Simulation summary

We ran DFT-r2SCAN on a (001) film of Ba₂CuP₂O₈ (slab thickness of about 13 Å) (remark: not the ground state) and found that its ionization potential (IP) is 5.58 eV.
When a (010) film of BeHg4Te5 (about 9 Å thick (on the ordered crystal's own axes), with Se for the outermost Te) is calculated with HSE12, the ionization potential (IP) is 5.83 eV.